First-principles data

Q: What does MACE-MPA-0 (machine-learned potential) give for Mg3ZnSi2O8 (Cm)?
A: The wavenumber of the lowest-lying optical phonon at the Brillouin zone centre (negative if imaginary) is 69.28 cm⁻¹.

Q: What does PBEsol give for AuRuF6 (#148) (remark: not the ground state)?
A: The wavenumber of the lowest-lying optical phonon at the Brillouin zone centre (negative if imaginary) is 71.20 cm⁻¹.